Computed values

Q: What does r2SCAN give for an In atom (bonded to 5 O; to 6 O without the defect; 2.80 Å from the defect) at an O vacancy with one H 3.9 Å away (charge -1; as H on metal; the missing O was bonded to 1 In, 2 Ga and 1 Zn; the metals nearest to the vacant site are Zn at 1.5 Å, Ga at 1.8 Å, Ga at 2.1 Å, Zn at 2.6 Å and In at 3.6 Å) in a-InGaZnO (In:Ga:Zn = 2:3:1) (remark: such values missed their lab check, which had only other elements; a learned potential made the glass; metals trap two of the electrons, and in HSE06 such forms are almost never as stable as charge +1)?
A: The C_Q (e²qQ/h) of ¹¹⁵In is 166 MHz and the EFG tensor asymmetry is 0.22.